Calculated properties

crystal	space group	system	theory	remark	result	experiment
GaIn2La3	P-3m1	ε_[11-20] = +0.75%, uniaxial	DFT-PBEsol	without LO-TO splitting	highest optical phonon frequency at Γ 145 cm⁻¹	-
Al5Si	Cmmm	-	SG4	-	DOS within ~0.2 eV of E_F 0.412 states/eV per atom	-
BaCdGa3	I-4m2	-	DFT-PBEsol	-	DOS within ~0.2 eV of E_F 0.338 states/eV per atom; isotropic shear modulus μ (Hill approximation) 30.73 GPa; E_Hill 76.86 GPa; C11 81.09 GPa; C12 27.37 GPa; C13 40.93 GPa	-
WSCl4	P-1	-	rVV10	without LO-TO splitting	highest optical phonon frequency at Γ 540 cm⁻¹	-
SnGaTi4	P-6m2	-	PET-OMAD-S (machine-learned potential)	-	ΔH_f -0.4 eV/atom	-
BClBrI	P2_1/m	-	SCAN	-	theoretical minimum direct band gap 3.886 eV	-
KGeP	P3m1	-	DFT-PBEsol	doubtful	mean electronic dielectric constant ε_∞ 9.691; Tr(κ_L)/3 at room temperature 5.745 W/(m K); lattice thermal conductivity perpendicular to the c axis at room temperature 6.707 W/(m K); c-axis lattice thermal conductivity at room temperature 3.821 W/(m K); isotopically pure lattice thermal conductivity κ_pure at room temperature, averaged over x, y and z 5.939 W/(m K); n_avg (long-wavelength limit, mean over directions) 3.113	-
Zn3CdBe4Te8	P3m1	-	HLE16	-	electron effective mass m* 0.26 m₀	-
Sc4As3N	Pm-3m	-	PET-OMAD-S (machine-learned potential)	-	θ_D from elastic constants 468.0 K	-
Sn2Bi2TeS4	Cm	-	DFT (r2SCAN)	-	atomic volume 29 A^3/atom	-
WMnB4	Immm	-	PET-OMat-S (machine-learned potential)	-	ΔH_f -0.2 eV/atom	-
RuIr5Mn2V4	I4/mmm	-	hybrid DFT (HSE06)	doubtful: it relaxed to a cell whose proportions differ from the given one's by over 8%	ΔH_f -0.5 eV/atom	-
RbHgBiBr3Cl3	P1	-	MS-PBEl	-	electron effective mass m* 1.58 m₀	-
hexagonal GeSb4Te7	P-3m1	+2.4% uniaxial strain along [1-100]	HISS	-	theoretical bandgap 0.5 eV	GeSb4Te7 (amorphous): optical gap 0.5 eV (film, optical transmission)
BiVO5	C2/c	(001)-plane biaxial strain: +0.75%	r2SCAN50+SOC	-	theoretical bandgap 5.2 eV	-
Al4RuFe	Cmmm	-	DFT (r2SCAN)	-	longitudinal sound velocity v_l (polycrystalline) 7.894 km/s; polycrystalline shear wave velocity 4.835 km/s; θ_D from elastic constants 673.5 K	-